## the reaction MoO2Br* → MoO2* + Br* on Si-terminated tetragonal MoSi2(112)
RPBE//rev-vdW-DF2 results
remark: the surface itself rearranges
activation energy from the adsorbed reactant: 0.19 eV

## gaseous PFCl2, name: dichlorofluorophosphine
ωB97M-V without VV10//ωB97X-D3(BJ) results
magnitude of the dipole moment: 0.79 D
orientationally averaged static electronic polarizability: 8.17 Å³

## surface reaction CH<sub>3</sub>CHCHC_ads → CH<sub>3</sub>CCHC_ads + H_ads on single-crystal Ni(111)
RPBE//rev-vdW-DF2 results
remark: not checked against measurements
energy change of the surface reaction, each species adsorbed on its own: 0.20 eV

## ZnCl<sub>2</sub> adsorbed on the hydroxylated (0001) surface of wurtzite ZnO with 5.6 bridging OH per nm², coverage 0.92 × 10¹⁴ cm⁻², molecular state
r²SCAN+rVV10 results
remark: the slab has an unscreened polarization field; a bond of the surface opens
total Bader charge summed over the adsorbate atoms, net of nuclear charge: -0.09 e
E<sub>vac</sub>(after adsorption) − E<sub>vac</sub>(before adsorption): 2.60 eV

## SiC (space group P63mc), basal 30° Shockley partial, 4H polytype, Burgers vector 1/3⟨1-100⟩, line along ⟨11-20⟩, glide plane (0001), core structure: glide set, with its core atoms paired along the line, dipole array with cores 17 Å apart
r2SCAN results
remark: not checked against measurements
minimum bond angle at the C core: 89 degrees
max. bond angle, C dislocation core: 128 degrees
minimum Voronoi atomic volume deviation from the bulk value in the C dislocation core: -5.3 %
max. ΔV/V<sub>bulk</sub> of the atomic Voronoi cells at the C core: 11.6 %

## wet-etch step in which aqueous HF<sub>2</sub>⁻ breaks the Si-Ge bond of Si(OSiH<sub>3</sub>)(GeH<sub>3</sub>)<sub>2</sub>-GeH<sub>3</sub> (cluster model for SiGe with native oxide on top), 3 extra explicit H2O, [etchant] = 1 M, associative pathway
PBE0-D3(BJ)/SMD//B3LYP-D4 results
remark: this method missed its lab check; rough, as its top isn't a saddle; ωB97M-V's barriers for Ge and SiGe are far above those from measured etch rates
Gibbs free energy of activation ΔG‡ at 25 °C for the greatest climb from the reactants or any previously reached minimum: 72.7 kJ/mol
log₁₀(k<sub>TST</sub>/s⁻¹) per bond (25 °C, [etchant] = 1 M): 0.1

## electron-induced dipolar dissociation of gaseous CF<sub>3</sub>CF<sub>2</sub>CHF<sub>2</sub> into F⁻ and CF<sub>3</sub>CF<sub>2</sub>CHF⁺, parent molecule: 1,1,1,2,2,3,3-heptafluoropropane
B2GP-PLYP-D3(BJ)//ωB97X-D3(BJ) results
remark: not checked against measurements
0 K thermochemical threshold energy: 11.10 eV

## O-site F dopant in amorphous InGaZnO (In/Ga/Zn = 1/4/1), charge -1, as a fluoride ion, with two electrons trapped near it, with F bonded to Ga at 1.91 Å, Ga at 1.92 Å
r2SCAN results
remark: a learned potential made the glass; in a larger cell the conduction band may take its electrons
highest harmonic vibrational frequency of the defect atoms (host fixed): 494 1/cm
net atomic charge of that F from Bader analysis: -0.80 e